{"formula": "hexagonal CoSe", "sg": "P63/mmc, #194", "case": "at a pressure of 2 GPa", "xc": "vdW-DF-C09", "lowest ω_opt(Γ) (< 0 if imaginary) [cm⁻¹]": 101.3}